DFT results

wurtzite GaN, iron incorporated on the gallium sublattice paired with boron incorporated on the gallium sublattice, ground-state structure at each charge state q; HSE06 (remark: not checked against measurements); lowest principal value of the force dipole tensor at defect charge q = 0 (positive when it dilates the crystal) -16.2 eV; intermediate eigenvalue of the elastic dipole tensor in charge state 0 (positive for lattice expansion) -16.1 eV; highest principal component of the elastic dipole tensor, P_max (charge state 0, positive for expansion of the host) -14.7 eV
alpha-quartz SiO2 (space group P3221), Ge on Si's site next to Mg on Si's site, in its lowest form at each charge; HSE06 (remark: the supercell may bias an open shell's anisotropy; not checked against measurements); lowest principal value of the elastic dipole tensor for q = -1, EF = E_VBM (positive = expansive) -0.9 eV; second-largest principal value of the elastic dipole tensor Pij at q = -1 with the Fermi level at the valence band edge (positive sign for expansion) 2.0 eV; highest principal component of the elastic dipole tensor, P_max (charge state -1, Fermi level at the valence band maximum, positive for expansion of the host) 7.9 eV
monoclinic HfO₂, tantalum incorporated on the hafnium sublattice paired with indium incorporated on the hafnium sublattice, ground-state structure at each charge state q; DD-r²SCAN (remark: not checked against measurements); lowest principal value of the force dipole tensor at defect charge q = 0 (positive when it dilates the crystal) -3.0 eV; intermediate eigenvalue of the elastic dipole tensor in charge state 0 (positive for lattice expansion) -2.2 eV; highest principal component of the elastic dipole tensor, P_max (charge state 0, positive for expansion of the host) 0.3 eV
3C-SiC (space group F4̄3m, #216), aluminum incorporated on the silicon sublattice paired with aluminum incorporated on the silicon sublattice, ground-state structure at each charge state q; HSEsol (remark: the pair may not be bound; not checked against measurements); lowest principal value of the elastic dipole tensor for q = -2, EF = E_VBM (positive = expansive) 10.8 eV; second-largest principal value of the elastic dipole tensor Pij at q = -2 with the Fermi level at the valence band edge (positive sign for expansion) 11.8 eV; highest principal component of the elastic dipole tensor, P_max (charge state -2, Fermi level at the valence band maximum, positive for expansion of the host) 12.0 eV
diamond cubic Si, selenium at a substitutional site paired with selenium at a substitutional site, ground-state structure at each charge state q; HSE06; lowest principal value of the force dipole tensor at defect charge q = 0 (positive when it dilates the crystal) 3.8 eV; intermediate eigenvalue of the elastic dipole tensor in charge state 0 (positive for lattice expansion) 3.8 eV; highest principal component of the elastic dipole tensor, P_max (charge state 0, positive for expansion of the host) 8.0 eV
theta-Al₂O₃, ruthenium interstitial, lowest-energy state along the hop path; HSE06 (remark: the supercell may bias an open shell's anisotropy; not checked against measurements); lowest principal value of the elastic dipole tensor for q = +1, EF = E_VBM (positive = expansive) 5.8 eV; second-largest principal value of the elastic dipole tensor Pij at q = +1 with the Fermi level at the valence band edge (positive sign for expansion) 17.2 eV; highest principal component of the elastic dipole tensor, P_max (charge state +1, Fermi level at the valence band maximum, positive for expansion of the host) 30.0 eV
alpha-quartz GeO₂ (space group P3₁21, #152), fluorine incorporated on the oxygen sublattice paired with aluminum incorporated on the germanium sublattice, ground-state structure at each charge state q; DD-r²SCAN (remark: the supercell may bias an open shell's anisotropy; not checked against measurements); lowest principal value of the elastic dipole tensor for q = +1, EF = E_VBM (positive = expansive) -0.2 eV; second-largest principal value of the elastic dipole tensor Pij at q = +1 with the Fermi level at the valence band edge (positive sign for expansion) 0.3 eV; highest principal component of the elastic dipole tensor, P_max (charge state +1, Fermi level at the valence band maximum, positive for expansion of the host) 1.7 eV
HfZrO₄ (space group Pc, #7), oxygen vacancy paired with lanthanum incorporated on the hafnium sublattice, ordered alloy, ground-state structure in each charge state; DD-r²SCAN (remark: not checked against measurements); lowest principal value of the elastic dipole tensor for q = +1, EF = E_VBM (positive = expansive) 8.2 eV; second-largest principal value of the elastic dipole tensor Pij at q = +1 with the Fermi level at the valence band edge (positive sign for expansion) 13.2 eV; highest principal component of the elastic dipole tensor, P_max (charge state +1, Fermi level at the valence band maximum, positive for expansion of the host) 14.9 eV
rutile SnO₂ (space group P4₂/mnm, #136), bismuth incorporated on the tin sublattice, ground-state structure at each charge state q; HSE06 (remark: not checked against measurements); lowest principal value of the elastic dipole tensor for q = +1, EF = E_VBM (positive = expansive) 1.3 eV; second-largest principal value of the elastic dipole tensor Pij at q = +1 with the Fermi level at the valence band edge (positive sign for expansion) 5.1 eV; highest principal component of the elastic dipole tensor, P_max (charge state +1, Fermi level at the valence band maximum, positive for expansion of the host) 5.7 eV
BN (space group F4̄3m, #216), silicon incorporated on the boron sublattice paired with sulfur incorporated on the nitrogen sublattice, ground-state structure at each charge state q; DD-r²SCAN (remark: the pair may not be bound; not checked against measurements); lowest principal value of the elastic dipole tensor for q = +2, EF = E_VBM (positive = expansive) 39.7 eV; second-largest principal value of the elastic dipole tensor Pij at q = +2 with the Fermi level at the valence band edge (positive sign for expansion) 44.2 eV; highest principal component of the elastic dipole tensor, P_max (charge state +2, Fermi level at the valence band maximum, positive for expansion of the host) 44.2 eV
cubic Y2O3 (space group Ia-3), interstitial P, in the lowest form on its migration path; r2SCAN (remark: a rival form or path lies close; not checked against measurements); lowest principal value of the elastic dipole tensor for q = -1, EF = E_VBM (positive = expansive) 4.0 eV; second-largest principal value of the elastic dipole tensor Pij at q = -1 with the Fermi level at the valence band edge (positive sign for expansion) 13.6 eV; highest principal component of the elastic dipole tensor, P_max (charge state -1, Fermi level at the valence band maximum, positive for expansion of the host) 29.7 eV
monoclinic ZrO2 (space group P21/c), Ge on Zr's site next to Mg on Zr's site, in its lowest form at each charge; DD-r²SCAN (remark: the pair may not be bound; not checked against measurements); lowest principal value of the elastic dipole tensor for q = -4, EF = E_VBM (positive = expansive) 6.7 eV; second-largest principal value of the elastic dipole tensor Pij at q = -4 with the Fermi level at the valence band edge (positive sign for expansion) 11.5 eV; highest principal component of the elastic dipole tensor, P_max (charge state -4, Fermi level at the valence band maximum, positive for expansion of the host) 30.6 eV
ZB InP, phosphorus vacancy paired with tin incorporated on the indium sublattice, ground-state structure at each charge state q; r2SCAN; lowest principal value of the force dipole tensor at defect charge q = 0 (positive when it dilates the crystal) -13.1 eV; intermediate eigenvalue of the elastic dipole tensor in charge state 0 (positive for lattice expansion) -6.2 eV; highest principal component of the elastic dipole tensor, P_max (charge state 0, positive for expansion of the host) 1.3 eV
CuAu-I ordered InGaAs2 (space group P-4m2), Be on Ga's site next to Te on As's site, an ordered alloy, in its lowest form at each charge; r2SCAN (remark: not checked against measurements); lowest principal value of the force dipole tensor at defect charge q = 0 (positive when it dilates the crystal) -1.0 eV; intermediate eigenvalue of the elastic dipole tensor in charge state 0 (positive for lattice expansion) 0.0 eV; highest principal component of the elastic dipole tensor, P_max (charge state 0, positive for expansion of the host) 0.8 eV
hexagonal La₂O₃, yttrium incorporated on the lanthanum sublattice paired with fluorine incorporated on the oxygen sublattice, ground-state structure at each charge state q; r2SCAN (remark: not checked against measurements); lowest principal value of the elastic dipole tensor for q = -1, EF = E_VBM (positive = expansive) 1.6 eV; second-largest principal value of the elastic dipole tensor Pij at q = -1 with the Fermi level at the valence band edge (positive sign for expansion) 6.1 eV; highest principal component of the elastic dipole tensor, P_max (charge state -1, Fermi level at the valence band maximum, positive for expansion of the host) 7.7 eV
monoclinic Ga₂O₃, interstitial oxygen paired with indium incorporated on the gallium sublattice, ground-state structure at each charge state q; HSE06 (remark: the pair may not be bound; not checked against measurements); lowest principal value of the force dipole tensor at defect charge q = 0 (positive when it dilates the crystal) 14.0 eV; intermediate eigenvalue of the elastic dipole tensor in charge state 0 (positive for lattice expansion) 19.5 eV; highest principal component of the elastic dipole tensor, P_max (charge state 0, positive for expansion of the host) 21.2 eV